Computed values

Crystal, Symmetry, Method, Bulk modulus [GPa]
Al5P2Sb2As, P1, PET-MAD-S 1.6 (machine-learned potential), 64
Hf4ZnCu intermetallic, P4/mmm, SevenNet-0 (machine-learned potential), 106
ordered Al0.5Ga1.5Se3, Cm, PBEsol, 25
YZrCu2Al2 intermetallic, P-6m2, HSE06, 92
Ag2BiSbSe4, P2/m, PBEsol, 70
MgNSSc, P4/mmm, PET-OMat-S+D3(BJ) (machine-learned potential), 128
ordered KNaS0.5Te0.5, P4mm, PBEsol, 21
Ta3Au2 intermetallic, I4/mmm, SevenNet-l3i5 (machine-learned potential), 183
ordered Mg0.75Cd0.25O, Pmmm, PET-OMAD-S (machine-learned potential), 153
C6HfSi2V3, P3m1, PBEsol, 200
beryllium mercury zinc sulfide (BeHgZn2S4), R3m, PBEsol, 75
francium ruthenium fluoride (FrRuF6), R-3m, HSE03, 11